formula & symmetry & theory & computed band gap [eV] \\
\hline
Nb4Ga3Al & Pmmm & WC & 0.00 \\